{"compound": "tetragonal ordered K0.5Na0.5TlCl4", "space_group": "I-4, tetragonal", "system": "-3% uniaxial strain along [100]", "method": "GLLB-SC", "remark": "doubtful", "reciprocal of the direction-averaged inverse hole effective mass [m₀]": 2.149}
{"compound": "monoclinic Ge2H12B2N2", "space_group": "P21/c, monoclinic", "method": "DFT-LDA", "remark": "doubtful", "reciprocal of the direction-averaged inverse hole effective mass [m₀]": 3.035}
{"compound": "orthorhombic NaB6C", "space_group": "Amm2, orthorhombic", "system": "+1% biaxial strain in the (001) plane", "method": "DFT (r2SCAN)", "remark": "doubtful", "reciprocal of the direction-averaged inverse hole effective mass [m₀]": 0.495}
{"compound": "tetragonal NaLiWO4", "space_group": "I-4, tetragonal", "system": "on the lattice of NaLiCrO4", "method": "DFT (r2SCAN)", "remark": "doubtful", "reciprocal of the direction-averaged inverse hole effective mass [m₀]": 5.398}
{"compound": "monoclinic In3Ga2AlP6", "space_group": "Pm, monoclinic", "system": "at 1.5 GPa", "method": "DFT (r2SCAN)", "reciprocal of the direction-averaged inverse hole effective mass [m₀]": 0.264}
{"compound": "Mg5HgS4Te2", "space_group": "P3m1", "method": "DFT-LDA", "reciprocal of the direction-averaged inverse hole effective mass [m₀]": 0.401}
{"compound": "C4H9N7", "space_group": "P21/m", "system": "at 4 GPa", "method": "EV93", "remark": "doubtful", "reciprocal of the direction-averaged inverse hole effective mass [m₀]": 6.962}
{"compound": "orthorhombic PbMgSe2", "space_group": "Amm2, orthorhombic", "method": "r²SCAN+rVV10", "reciprocal of the direction-averaged inverse hole effective mass [m₀]": 0.168}
{"compound": "cubic ordered Mg0.75Zn0.25S", "space_group": "P-43m, cubic", "method": "GLLB-SC", "reciprocal of the direction-averaged inverse hole effective mass [m₀]": 0.707}
{"compound": "monoclinic C6H5N3OTe", "space_group": "P21, monoclinic", "system": "at 6 GPa", "method": "DFT-LDA", "reciprocal of the direction-averaged inverse hole effective mass [m₀]": 2.052}
{"compound": "monoclinic YAlN2", "space_group": "C2/m, monoclinic", "method": "DFT-LDA", "reciprocal of the direction-averaged inverse hole effective mass [m₀]": 0.393}
{"compound": "tetragonal ordered Mg0.2Zn0.8S0.2Te0.8", "space_group": "I-4m2, tetragonal", "system": "+4.5% uniaxial strain along [110], other dimensions held", "method": "DFT (PBEsol)", "reciprocal of the direction-averaged inverse hole effective mass [m₀]": 0.230, "strain energy [meV per atom]": 11.05, "uniaxial stress σ (positive in tension) [GPa]": 2.971}